DFT results

formula, space group, case, method, remark, result
B-Ta2O5, C2/c, Mn on Ta's site, r2SCAN with HSE06 band edges, the carriers may be the host's own; a charge may not be stable; this method missed its lab check, highest stable charge state 2 e
Mo(CH2CHCH2)Cp adsorbed on Mo(111), -, -, rev-vdW-DF2, -, sum of net atomic Bader charges over the adsorbate -0.95 e; work function change upon adsorption at one adsorbate per 1.2 nm² -0.58 eV; top harmonic vibrational frequency of the adsorbed species 3140 cm⁻¹
gas-phase dissociative electron attachment e⁻ + HfI(NMe2)2 → Hf(NMe2)2 + I⁻, -, -, PBE0-D3(BJ)//ωB97X-D3(BJ), not checked against measurements, "E_th (thermochemical, 0 K) 0.92 eV"
"HfO2, polar orthorhombic phase (Pca21)", -, "(111)-oriented film under -1% epitaxial (biaxial) strain, coherent switching by the shift-across (SA) path through Pbcm", r2SCAN, the same calculation in r2SCAN+rVV10 missed its lab check; real films switch at far lower fields, "intrinsic coercive field for forward switching, from the steepest slope of the energy path 18.2 MV/cm; E_c,int from the path's maximum slope, backward direction 18.2 MV/cm"
Cu + Os system (two neutral atoms in free space), -, "state: lowest found, energy reference: free atoms", scalar-relativistic LDA, not checked against measurements, two-body interaction energy at 0.35 Å separation 7732.2 eV; two-body interaction energy at 0.4 Å separation 5220.4 eV; two-body interaction energy at 0.45 Å separation 3653.1 eV; two-body interaction energy at 0.5 Å separation 2622.6 eV; two-body interaction energy at 0.6 Å separation 1389.8 eV; two-body interaction energy at 0.7 Å separation 749.8 eV
SiO2 on Si(110), -, O atom (bonded to 2 Si at 1.61 Å with an angle of 152°; 2.2 Å from the defect's centre; 2.2 Å into the amorphous SiO2 from the interface) at an O vacancy (charge 0; 0.2 Å into the amorphous SiO2 from the interface) in a stack, r2SCAN ΔSCF on HSE06 geometries, atoms' shifts narrowly missed their lab check; one small model of the interface, O 1s BE shift vs. the same atom without the defect -0.12 eV
Ti self-diffusion along the (10-11)[1-210] symmetric tilt grain boundary in hcp Ti, -, -, r2SCAN, this method missed its lab check; not relaxed in its magnetic state, "minimum activation energy over directions, referenced to bulk diffusion -1.15 eV"
gaseous La(SiH3)3, -, name: tris(silyl)lanthanum, ωB97M-V without VV10//ωB97X-D3(BJ), not checked against measurements, mean electronic polarisability at zero frequency 25.7 Å³
the gas-phase dissociation Co(EtCp)H → CoH + EtCp, -, -, ωB97M-V//ωB97X-D3(BJ), not checked against measurements, dissociation energy at 0 K 3.14 eV
an isolated pair of neutral Ni and Sb atoms, -, "lowest electronic state found, relative to the separate atoms", scalar-relativistic MP2, "not checked against measurements; far from CCSD(T), as second order isn't enough", two-body interaction energy at 1.5 Å separation 12.41 eV; two-body interaction energy at 1.6 Å separation 6.011 eV; two-body interaction energy at 1.8 Å separation -0.695 eV
GaN(0001) slab with a mixed top termination of 75% Ga–NH2 and 25% Ga–NH3, -, surface Ga atom (bonded to 4 N; 1.9 Å below the surface's top heavy atom; one of 12 alike), PBEsol ΔSCF on r2SCAN+rVV10 geometries, "its lab check passed, but had no case like this; the slab has an unscreened polarization field; the slab's own field lowers the top's lines by roughly 0.2 eV against the substrate's", Ga 2p3/2 core-level shift with respect to the substrate line -0.07 eV
wurtzite AlN with Gd on 33.3% of the cation sites, -, "(0001) film at -1% biaxial strain, one quasi-random Al32Gd16N48 cell, single domain", r2SCAN, not checked against measurements, elastic constant C11 249 GPa; elastic constant C12 129 GPa; elastic constant C13 121 GPa; elastic constant C33 250 GPa; elastic constant C44 62 GPa